DFT results

HISS run on monoclinic La6GeSe5 (C2/m) finished: density of states within about 0.4 eV of the Fermi level = 0.386 states/eV per atom
WC run on hexagonal AlB2 (P6/mmm) finished: density of states within about 0.4 eV of the Fermi level = 0.126 states/eV per atom
BLYP run on monoclinic Ni3In4(001) surface (C2/m), 4.9 Å film (remark: doubtful: the average over energy may be far from the value at the Fermi level itself, and can even change the other way) finished: density of states within about 0.2 eV of the Fermi level = 0.589 states/eV per atom
MACE-MPA-0+D3(BJ) (machine-learned potential) run on monoclinic NaLiZnO2 (C2/m) (remark: doubtful: it relaxed to a cell whose proportions differ from the given one's by over 8%) finished: volume = 11.8 Å³ per atom
PET-OMat-S (machine-learned potential) run on orthorhombic Hf6Fe2CoN6 (Fmmm) finished: energy of formation = -1.42 eV per atom
optPBE-vdW run on monoclinic Zr10FeSb5 (C2), hafnium substitutional on zirconium (6-fold site), 1 in 20 (remark: doubtful: it includes the strain energy of another functional's geometry) finished: substitution energy = 0.29 eV
vdW-DF2 run on tetragonal Ti2VSi2(100) surface (P4/mbm), 6.4 Å film finished: density of states within about 0.2 eV of the Fermi level = 1.149 states/eV per atom, spin polarisation near the Fermi level = -1.98 %, largest spin moment on one atom = 0.678 μB
RS-DDH run on half-Heusler TiPtGe (F-43m), Mo substituting for Ti, 1 in 8 finished: calculated widest gap near the Fermi level = 0.411 eV, calculated gap between filled and empty levels = 0.407 eV, net spin moment of the cell = 2 μB, largest spin moment on one atom = 1.452 μB
SevenNet-0 (machine-learned potential) run on Hf10MoGe5 (C2/m), close pair finished: interaction energy of the pair (negative for attraction) = -0.046 eV
GGA-PBEsol run on cubic MoCoSi(110) surface (F-43m), 7.8 Å film finished: mean distance to the nearest neighbour = 2.300 Å, distance between the film's outermost nuclei = 6.049 Å, shortest distance between two atoms = 2.242 Å
r²SCAN run on monoclinic ordered Hg0.2Mg0.1Zn0.7Se0.2Te0.8 (Cm) (remark: doubtful: it includes the strain energy of another functional's geometry) finished: energy of formation = -0.57 eV per atom
mBEEF run on trigonal Ga8N5P3 (P3m1), arsenic substitutional on nitrogen (site 1 of 5), 1 in 15 finished: calculated gap between filled and empty levels = 0.000 eV
HSE run on monoclinic Mg3Au2Zn4(010) surface (C2/m), 4.3 Å film (remark: doubtful: it includes the strain energy of another functional's geometry) finished: surface energy = 0.89 J/m²
r2SCANh run on monoclinic Al2Si2O7 (P2_1/c), neutral aluminum vacancy defect, 44-atom cell finished: calculated widest gap near the Fermi level = 4.381 eV, calculated gap between filled and empty levels = 0.204 eV, net spin moment of the cell = 3 μB, largest spin moment on one atom = 0.684 μB
r²SCAN run on cubic HfPdCuIn(110) surface (F-43m), 9.1 Å film finished: work function = 4.28 eV
GGA-PBEsol run on hexagonal EuCuSb (P6_3/mmc), neutral native antimony interstitial, 24-atom cell finished: largest shift of a host atom = 1.340 Å
HSE12s run on monoclinic VMoAs4(010) surface (Cm), 9.8 Å film finished: calculated band gap = 0.00 eV
SOGGA run on rhombohedral KLa2TaO6 (R3), barium substitutional on potassium, 1 in 4 finished: net spin moment of the cell = 0.969 μB, largest spin moment on one atom = 0.330 μB
SevenNet-l3i5 (machine-learned potential) run on tetragonal CaZrV2O8 (I-4m2) finished: shear modulus (Hill average) = 46.43 GPa, Young's modulus (Hill average) = 124.4 GPa, elastic constant C11 = 223.3 GPa, elastic constant C12 = 55.14 GPa, elastic constant C13 = 83.70 GPa, elastic constant C33 = 292.4 GPa
r²SCAN run on tetragonal AuCu3Zn4 (P4/mmm), indium substitutional on zinc, 1 in 16 finished: lattice constant a = 3.966 Å, lattice constant c = 6.892 Å, mean distance from the doped site to its 13 nearest neighbours = 2.794 Å, change in volume per atom = 1.995 %
GGA-PBEsol run on monoclinic Au6Ag2Zn3(100) surface (C2/m), 9.2 Å film (remark: doubtful) finished: density of states within about 0.2 eV of the Fermi level = 0.348 states/eV per atom
SevenNet-l3i5 (machine-learned potential) run on Sc2Nb2BiAs (Cmcm) finished: bulk modulus = 94 GPa
r2SCAN+SOC run on tetragonal Pt3Cu4(100) surface (I4/mmm), 4.1 Å film finished: work function = 4.87 eV
TM run on monoclinic RbLiCdS2 (C2/m), neutral lithium vacancy defect, 30-atom cell finished: calculated widest gap near the Fermi level = 1.995 eV, calculated gap between filled and empty levels = 0.000 eV
HSE run on GdLa2O3, slab model of the (10-10) surface, about 9 Å thick (on the ordered crystal's own axes) finished: work function = 3.12 eV
HSE06+D3(BJ) run on Pt3Pd3S11Cl (C2/m), middle pair finished: calculated widest gap near the Fermi level = 0.760 eV, calculated gap between filled and empty levels = 0.000 eV
PET-OMAD-S (machine-learned potential) run on trigonal Y3Zn2Ag (P-3m1) finished: shear modulus (Hill average) = 27.52 GPa, Young's modulus (Hill average) = 72.13 GPa, highest zone-centre vibration of the computed cell = 147.0 cm⁻¹, energy of mixing from YAg and YZn in the Pm-3m structure = 5.563 meV/atom, Poisson's ratio (Hill average) = 0.311, longitudinal speed of sound in a polycrystal = 3.993 km/s
MACE-MPA-0 (machine-learned potential) run on NaCl-type InP, nickel substitutional on indium, 1 in 16 (remark: doubtful) finished: substitution energy = -0.24 eV
GGA-PBEsol run on SrRu2Ga5 (C2/m) finished: calculated band gap = 0.00 eV
GGA-PBEsol run on monoclinic SrLaCuTe3 (P2_1/m) finished: elastic Debye temperature = 182.4 K
r²SCAN run on orthorhombic Ta7GeCo4 (Imma), far pair finished: shortest distance between the two Ge atoms = 4.523 Å
MACE-MPA-0 (machine-learned potential) run on monoclinic ordered Cd0.8Hg0.2O(100) surface (C2/m), 14.4 Å film finished: surface energy = 1.11 J/m²